Compound & Symmetry & Case & Theory & Remark & Result \\
\hline
HfNb2TaC4 & P2/m & - & HSEsol & - & volume 11 Å³/atom \\
Ba2In3Si & Amm2 & - & DFT-PBEsol & - & volume 32 Å³/atom \\
Mg$_4$NbO$_2$S$_3$ & Cm, #8 & - & DFT-r2SCAN & - & volume 15 Å³/atom \\
K4SiCN4 & C2/m & - & r²SCAN+D4 & doubtful & hole effective mass (harmonic mean over directions) 3.840 m0 \\
Al$_4$As$_2$PSb & P$\bar{4}$m2, #115 & - & r²SCAN+D3(BJ) & - & computed direct band gap 1.319 eV \\
Mg4ZnO5 & Immm & -2% biaxial strain in the (010) plane & PET-OMat-S (machine-learned potential) & - & Tr(κ$_L$)/3 at 300 K 15.91 W/mK; isotropic average of the lattice thermal conductivity tensor at 300 K in the absence of isotopic disorder 16.53 W/mK \\
In$_5$Sb$_3$Te$_3$ & Pmm2, #25 & - & DFT-PBEsol & without LO-TO splitting & ω$_{max}$(Γ) 183 cm⁻¹ \\
Ti2PdCoZn2In2 & P-4m2 & - & DFT (LDA) & - & density of electronic states g(E) within roughly 0.2 eV on either side of the Fermi level 0.362 states/eV per atom \\
W5Cr & P4/mmm & - & PET-OMat-S (machine-learned potential) & - & bulk modulus B 282 GPa \\
Zr3NbN4 & Pmm2 & - & DFT-PBEsol & - & formation energy -1.7 eV per atom \\
SrGaInS4 & P4/nbm & - & r²SCAN+rVV10 & - & computed band gap E$_g$ 2.7 eV \\
Cs2NaZnF6 & Fm-3m & - & SevenNet-l3i5 (machine-learned potential) & - & lowest zone-center optical phonon frequency (negative if imaginary) 61.99 cm⁻¹ \\
F$_6$Rb$_2$Ti & Fm$\bar{3}$m, #225 & - & DFT-HSE06 & - & E$_{onset}$ (α = 10 μm⁻¹) 7.560 eV; R at 589 nm 3.391 %; refractive index at 589 nm 1.451; extinction coefficient at 589 nm 0.000; refractive index at 193 nm 1.621 \\
Cl$_6$RuZr & P31m, #157 & - & DD-r²SCANH & - & computed direct band gap 3.985 eV \\
Ta3Mn2Fe & P4/mmm & - & DFT (LDA) & doubtful: it includes the strain energy of another functional's geometry & formation energy -0.2 eV per atom \\
As$_2$Ga$_4$PSb & Amm2, #38 & - & DFT-PBEsol & - & bulk modulus B 66 GPa \\